crystal & symmetry & system & functional & result \\
\hline
NaAgTiF6 & P312 & - & BEEF-vdW & formation enthalpy -2.88 eV per atom \\
Al3Ga2CuY3 & P-62m & - & DFT-PBEsol & formation enthalpy -0.64 eV per atom \\
AlCoRu & Cmcm & +1.6% biaxial strain in the (001) plane & DFT-HSE06 & D(E) averaged from about 0.2 eV below to about 0.2 eV above E_F 0.276 states/eV per atom; spin polarisation of the electronic states near the Fermi level -9.97 %; maximum local spin moment 2.310 Bohr magnetons; energy relative to the unstrained structure 7.380 meV/atom; mean in-plane stress σ_∥ (positive = tensile) 5.550 GPa \\
MgBiS2Br & C2/m & - & DFT-HSE06 & Debye temperature derived from elastic moduli 243.6 K \\